Ge2Si (space group P-3m1) by PBEsol on HSE06 bands with spin–orbit coupling → out-of-plane hole mobility at 300 K (normal to the strain plane) 1117 cm²/(V s)
Sc3CoAl3Ge2 (space group P-62m) by MACE-MPA-0 (machine-learned potential) → average volume per atom 16.8 Å³/atom
SrZnC2O6 (space group R-3) by r2SCAN+D3(BJ) → formation energy -2.04 eV atom⁻¹
ordered CdS0.5Te0.5 (space group Pmn21), under 1.5 GPa by Stillinger-Weber (force field) → average volume per atom 28.3 Å³/atom